amorphous SiO2 surface bearing 4.1 OH groups per nm², bis(ethylcyclopentadienyl)ruthenium adsorbed on a full inhibitor layer of pivalic acid (bound by tBuCOOH + OH* → C5H9O2* + H2O; 2.8 per nm²), at a gas pressure of 10 Pa, in a 1.45 nm² simulation cell | transition-state theory on ωB97M-V//r2SCAN+rVV10 (remark: not checked against measurements; one patch of a glass that a learned potential made; the slab has a lower form; with estimated vibrations) | log10 of the equilibrium fractional coverage by the intact molecule, ignoring reactions (250 °C) -7.4